Computed values

## monoclinic ordered MoSSe0.5Te0.5 [Cm, #8], ε_biax = -2% in the (100) plane
rVV10 results
lowest optical-branch frequency at the BZ center (negative for an imaginary mode): 107.6 cm^-1

## hexagonal Mn3Ge [P63/mmc], +2.4% biaxial strain in the (11-20) plane, other dimensions held
DFT-PBEsol results
lowest optical-branch frequency at the BZ center (negative for an imaginary mode): 116.7 cm^-1

## Na2NiZnO4 [P2/m]
DFT-PBEsol results
lowest optical-branch frequency at the BZ center (negative for an imaginary mode): 132.1 cm^-1

## orthorhombic LaCo3Pd2 [Cmmm, #65], -1% [010] uniaxial strain
DFT-r2SCAN results
lowest optical-branch frequency at the BZ center (negative for an imaginary mode): 70.49 cm^-1

## tetragonal HfTiCu [I4mm, #107], +3% strain along [100], no Poisson relaxation
DFT-PBEsol results
lowest optical-branch frequency at the BZ center (negative for an imaginary mode): 132.3 cm^-1

## orthorhombic Y2RuSi [Amm2, #38]
DFT-r2SCAN results
lowest optical-branch frequency at the BZ center (negative for an imaginary mode): 102.6 cm^-1

## orthorhombic ScAl4P3Se3 [Pmm2, #25]
DFT-r2SCAN results
lowest optical-branch frequency at the BZ center (negative for an imaginary mode): 45.83 cm^-1

## monoclinic MgCuAl4 [C2/m, #12], constrained to the MgAgAl4 lattice
DFT-PBEsol results
lowest optical-branch frequency at the BZ center (negative for an imaginary mode): 40.44 cm^-1

## tetragonal ordered MgSn0.5Si0.5N2 [I-42m, #121]
DFT-r2SCAN results
lowest optical-branch frequency at the BZ center (negative for an imaginary mode): 212.1 cm^-1
directionally averaged lattice thermal conductivity κ_L at room temperature: 50.56 W m⁻¹ K⁻¹
κ_ph(300 K) perpendicular to the c axis: 54.23 W m⁻¹ K⁻¹
lattice thermal conductivity parallel to c (300 K): 43.24 W m⁻¹ K⁻¹
mean phonon thermal conductivity κ_ph at room temperature, excluding phonon-isotope scattering: 56.77 W m⁻¹ K⁻¹

## trigonal SnW4S3Se7 [P3m1, #156], constrained to the SnPt4S3Se7 lattice
r2SCAN+rVV10 results
lowest optical-branch frequency at the BZ center (negative for an imaginary mode): 21.24 cm^-1

## orthorhombic ZnP2 [Pna21, #33]
AM05 results
lowest optical-branch frequency at the BZ center (negative for an imaginary mode): 82.92 cm^-1

## Ti2Se3 [R-3c], +1% biaxial strain in the (0001) plane
DFT-r2SCAN results
lowest optical-branch frequency at the BZ center (negative for an imaginary mode): 86.27 cm^-1

## monoclinic Li5InO4 [C2/m, #12]
MACE-MPA-0+D3(BJ) (machine-learned potential) results
lowest optical-branch frequency at the BZ center (negative for an imaginary mode): 128.8 cm^-1

## Sc8Zr2ZnHg [I4/mmm], +2% uniaxial strain along [110], other dimensions held
DFT-PBEsol results
lowest optical-branch frequency at the BZ center (negative for an imaginary mode): 58.87 cm^-1

## orthorhombic Ag2GeS2Te [Cmc21, #36], strained +4.5% in shear between [010] and [001]
DFT-HSE06 results
lowest optical-branch frequency at the BZ center (negative for an imaginary mode): 29.44 cm^-1

## orthorhombic CCl2F2 [Fdd2, #43], 1.5 GPa
rVV10 results
lowest optical-branch frequency at the BZ center (negative for an imaginary mode): 12.20 cm^-1

## Sn3S4Se2 [C2/m], -3% uniaxial strain along [010]
PET-MAD-S 1.6+D3(BJ) (machine-learned potential) results
lowest optical-branch frequency at the BZ center (negative for an imaginary mode): 53.62 cm^-1

## tetragonal AsNbO4 [I41/a, #88]
SevenNet-0 (machine-learned potential) results
lowest optical-branch frequency at the BZ center (negative for an imaginary mode): -217.2 cm^-1

## Mg4Se3O [P-43m], on the lattice of Mg4Te3O
DFT-PBEsol results
lowest optical-branch frequency at the BZ center (negative for an imaginary mode): 94.71 cm^-1

## monoclinic ordered Al0.5In0.5SiS3 [Cm, #8], -1.2% [100] uniaxial strain
HSE06+D3(BJ) results
lowest optical-branch frequency at the BZ center (negative for an imaginary mode): 61.46 cm^-1

## Ti2CSi [P63/mmc], +0.5% biaxial strain in the (0001) plane
DFT-PBEsol results
lowest optical-branch frequency at the BZ center (negative for an imaginary mode): 121.7 cm^-1

## 2H-TaS2 [P63/mmc, #194], +3% [1-100] uniaxial strain
rVV10 results
lowest optical-branch frequency at the BZ center (negative for an imaginary mode): 24.40 cm^-1

## tetragonal ordered In0.4Ga0.6N [I-4m2, #119]
DFT-PBEsol results
lowest optical-branch frequency at the BZ center (negative for an imaginary mode): 85.18 cm^-1

## trigonal Pt3Au2Cu [P-3m1, #164], -0.5% [1-100] uniaxial strain
EAM (force field) results
lowest optical-branch frequency at the BZ center (negative for an imaginary mode): 30.02 cm^-1